Computed values

Formula & Space group & System & Method & Remark & sum of effective vacancy formation energy and migration energy for diffusion via Lu vacancies at 300 °C [eV] & Q_eff (300 °C, Al antisite-vacancy pair, formation + migration) [eV] & Effective diffusion activation energy at 300 °C, divacancy mechanism, including formation and migration terms [eV] & Apparent activation energy for interstitial-mediated diffusion at 300 °C, Lu interstitial, formation plus migration [eV] \\
\hline
Al3Lu & Pm-3m & 0.2 at.% excess Al & r²SCAN + dilute-defect thermodynamics & this method missed its lab check on diffusion in compounds; a lower path may exist & 4.04 & 3.71 & 3.71 & 5.69 \\